1. orthorhombic TiSi in Pnma, H interstitial migration, at the highest saddle for diffusion along [010], H next to 1 Si and 2 Ti: r2SCAN meta-GGA closest H-Si contact 1.70 angstrom, closest H-Ti contact 1.71 angstrom, separation of the hydrogen atom from the closest ideal H-neighboring silicon lattice site 1.64 angstrom, H hop length 2.51 angstrom